Calculated properties

γ-selenium dioxide, -3% biaxial strain in the (001) plane
functional: DFT (LDA)
calculated band gap: 3.5 eV